When a neutral Al vacancy in AlB3N4 in P-43m (64-atom cell) is calculated with PBEsol+SOC, the net spin magnetization integrated over the cell is 2.999 μB, the maximum site-projected spin moment is 0.450 μB and the max. abs. orbital moment on a single atom is 0.000 μB.
When Nb<sub>Mg</sub> in chalcopyrite magnesium silicon arsenide in I-42d (1 in 16) is calculated with r²SCAN (remark: doubtful), the net spin magnetization integrated over the cell is 3 μB and the maximum site-projected spin moment is 1.665 μB.
When N<sub>S</sub> (next to 1 Be and 3 Zn) in rhombohedral Zn<sub>2</sub>CdBeS<sub>4</sub> in R3m (1 in 16) is calculated with r2SCAN+rVV10 (remark: doubtful), the net spin magnetization integrated over the cell is 0.199 μB and the maximum site-projected spin moment is 0.026 μB.
We ran LDA on Ge substituting for P (site 1 of 8) in In5Al3P8 in Cm (1 in 16) (remark: doubtful: the moment doesn't fit the electron count, so bands are partly filled on this k-mesh) and found that its net spin magnetization integrated over the cell is 0.556 μB and its maximum site-projected spin moment is 0.109 μB.